First-principles data

We ran r2SCAN on La2ZnAl (space group Pmm2) and found that its states at the Fermi level per eV per atom of its element (La 5d) is 0.95, its states at the Fermi level per eV per atom of its element (La 4f) is 0.12, its states at the Fermi level per eV per atom of its element (Zn 3d) is 0.016 and its states at the Fermi level per eV per atom of its element (Al 3p) is 0.48.
We ran r2SCAN on the Mg-Zn-Al compound Mg₂ZnAl₉ (space group P4/mmm) and found that its states at the Fermi level per eV per atom of its element (Zn 3d) is 0.020 and its states at the Fermi level per eV per atom of its element (Al 3p) is 0.29.
We ran r2SCAN on calcium titanium iridium silicide (Ca₂TiIr₄Si₃) (space group P-4m2) and found that its states at the Fermi level per eV per atom of its element (Ca 3d) is 0.31, its states at the Fermi level per eV per atom of its element (Ti 3d) is 0.84, its states at the Fermi level per eV per atom of its element (Ir 5d) is 0.28 and its states at the Fermi level per eV per atom of its element (Si 3p) is 0.28.
When strontium ruthenium phosphide (Sr₂Ru₁₂P₇) (space group P-6) is calculated with r2SCAN, the states at the Fermi level per eV per atom of its element (Sr 4d) is 0.30, the states at the Fermi level per eV per atom of its element (Ru 4d) is 0.69 and the states at the Fermi level per eV per atom of its element (P 3p) is 0.12.
When the Sc-Ru-Zn compound Sc₃RuZn₈ (space group R3m) is calculated with r2SCAN, the states at the Fermi level per eV per atom of its element (Sc 3d) is 0.96, the states at the Fermi level per eV per atom of its element (Ru 4d) is 0.56 and the states at the Fermi level per eV per atom of its element (Zn 3d) is 0.011.
When the Ba-Sc-Ga compound BaScGa (space group P4/nmm) is calculated with r2SCAN, the states at the Fermi level per eV per atom of its element (Ba 5d) is 0.088, the states at the Fermi level per eV per atom of its element (Sc 3d) is 0.088, the states at the Fermi level per eV per atom of its element (Ga 4s) is 0.001 and the states at the Fermi level per eV per atom of its element (Ga 4p) is 0.26.
When holmium aluminum germanide (HoAlGe) (space group Cmcm) is calculated with r2SCAN, the states at the Fermi level per eV per atom of its element (Ho 5d) is 0.35, the states at the Fermi level per eV per atom of its element (Al 3p) is 0.087, the states at the Fermi level per eV per atom of its element (Ge 4s) is 0.017 and the states at the Fermi level per eV per atom of its element (Ge 4p) is 0.22.
When calcium nickel copper germanide (Ca₂Ni₄CuGe₃) (space group P-4m2) is calculated with r2SCAN, the states at the Fermi level per eV per atom of its element (Ca 3d) is 0.34, the states at the Fermi level per eV per atom of its element (Ni 3d) is 0.69, the states at the Fermi level per eV per atom of its element (Cu 3d) is 0.16, the states at the Fermi level per eV per atom of its element (Ge 4s) is 0.045 and the states at the Fermi level per eV per atom of its element (Ge 4p) is 0.55.
When the Ta-Pt-Ga compound Ta₂PtGa₃ (space group P6₃/mmc) is calculated with r2SCAN, the states at the Fermi level per eV per atom of its element (Ta 5d) is 0.55, the states at the Fermi level per eV per atom of its element (Pt 5d) is 0.21, the states at the Fermi level per eV per atom of its element (Ga 4s) is 0.010 and the states at the Fermi level per eV per atom of its element (Ga 4p) is 0.11.
We ran r2SCAN on the Nb-V-Ga compound NbV₂Ga₄ (space group I4/mmm) and found that its states at the Fermi level per eV per atom of its element (Nb 4d) is 1.19, its states at the Fermi level per eV per atom of its element (V 3d) is 0.68, its states at the Fermi level per eV per atom of its element (Ga 4s) is 0.020 and its states at the Fermi level per eV per atom of its element (Ga 4p) is 0.070.
When yttrium hafnium nitride (YHf₅N₆) (space group C2/m) is calculated with r2SCAN, the states at the Fermi level per eV per atom of its element (Y 4d) is 0.30, the states at the Fermi level per eV per atom of its element (Hf 5d) is 0.47 and the states at the Fermi level per eV per atom of its element (N 2p) is 0.092.
We ran r2SCAN on Ag2Au5Ga (space group Pbam) and found that its states at the Fermi level per eV per atom of its element (Ag 4d) is 0.051, its states at the Fermi level per eV per atom of its element (Au 5d) is 0.083, its states at the Fermi level per eV per atom of its element (Ga 4s) is 0.13 and its states at the Fermi level per eV per atom of its element (Ga 4p) is 0.44.
When BaRhZnGa (space group R3m) is calculated with r2SCAN, the states at the Fermi level per eV per atom of its element (Ba 5d) is 0.70, the states at the Fermi level per eV per atom of its element (Rh 4d) is 0.50, the states at the Fermi level per eV per atom of its element (Zn 3d) is 0.012, the states at the Fermi level per eV per atom of its element (Ga 4s) is 0.036 and the states at the Fermi level per eV per atom of its element (Ga 4p) is 0.59.
We ran r2SCAN on zirconium cobalt rhodium silicide (ZrCoRhSi₂) (space group I-4m2) and found that its states at the Fermi level per eV per atom of its element (Zr 4d) is 0.66, its states at the Fermi level per eV per atom of its element (Co 3d) is 0.52, its states at the Fermi level per eV per atom of its element (Rh 4d) is 0.26 and its states at the Fermi level per eV per atom of its element (Si 3p) is 0.12.
When Sr2Ag5Sn3 (space group Ibam) is calculated with r2SCAN, the states at the Fermi level per eV per atom of its element (Sr 4d) is 0.41, the states at the Fermi level per eV per atom of its element (Ag 4d) is 0.061, the states at the Fermi level per eV per atom of its element (Sn 5s) is 0.041 and the states at the Fermi level per eV per atom of its element (Sn 5p) is 0.59.
When the Ba-Ni-Cu compound BaNi₂Cu (space group R-3m) is calculated with r2SCAN, the states at the Fermi level per eV per atom of its element (Ba 5d) is 0.24, the states at the Fermi level per eV per atom of its element (Ni 3d) is 0.84 and the states at the Fermi level per eV per atom of its element (Cu 3d) is 0.16.
When Hf₆NS (space group R-3) is calculated with r2SCAN, the states at the Fermi level per eV per atom of its element (Hf 5d) is 0.44, the states at the Fermi level per eV per atom of its element (N 2p) is 0.063 and the states at the Fermi level per eV per atom of its element (S 3p) is 0.034.
We ran r2SCAN on erbium palladium silicide (ErPd₂Si) (space group Pnma) and found that its states at the Fermi level per eV per atom of its element (Er 5d) is 0.42, its states at the Fermi level per eV per atom of its element (Pd 4d) is 0.14 and its states at the Fermi level per eV per atom of its element (Si 3p) is 0.32.
We ran r2SCAN on the Sr-Au-Ga-Al compound Sr₂AuGa₃Al₄ (space group P-4m2) and found that its states at the Fermi level per eV per atom of its element (Sr 4d) is 0.27, its states at the Fermi level per eV per atom of its element (Au 5d) is 0.090, its states at the Fermi level per eV per atom of its element (Ga 4s) is 0.017, its states at the Fermi level per eV per atom of its element (Ga 4p) is 0.22 and its states at the Fermi level per eV per atom of its element (Al 3p) is 0.21.
When Hf2Nb3P2 (space group C2/m) is calculated with r2SCAN, the states at the Fermi level per eV per atom of its element (Hf 5d) is 0.35, the states at the Fermi level per eV per atom of its element (Nb 4d) is 0.68 and the states at the Fermi level per eV per atom of its element (P 3p) is 0.068.
We ran r2SCAN+rVV10 on yttrium bismuth antimonide (Y₃Bi₂Sb) (space group P-3m1) and found that its states at the Fermi level per eV per atom of its element (Y 4d) is 0.14, its states at the Fermi level per eV per atom of its element (Bi 6s) is 0.00, its states at the Fermi level per eV per atom of its element (Bi 6p) is 0.088, its states at the Fermi level per eV per atom of its element (Sb 5s) is 0.00 and its states at the Fermi level per eV per atom of its element (Sb 5p) is 0.070.
We ran r2SCAN on ruthenium germanide (Ru₂Ge) (space group Pnma) and found that its states at the Fermi level per eV per atom of its element (Ru 4d) is 1.07, its states at the Fermi level per eV per atom of its element (Ge 4s) is 0.028 and its states at the Fermi level per eV per atom of its element (Ge 4p) is 0.11.
When the Ti-Pt-Zn compound TiPtZn₂ (space group P2₁/m) is calculated with r2SCAN, the states at the Fermi level per eV per atom of its element (Ti 3d) is 0.92, the states at the Fermi level per eV per atom of its element (Pt 5d) is 0.18 and the states at the Fermi level per eV per atom of its element (Zn 3d) is 0.010.
We ran r2SCAN on the Ta-Fe compound Ta₄Fe₃ (space group P6/mmm) and found that its states at the Fermi level per eV per atom of its element (Ta 5d) is 0.67 and its states at the Fermi level per eV per atom of its element (Fe 3d) is 0.57.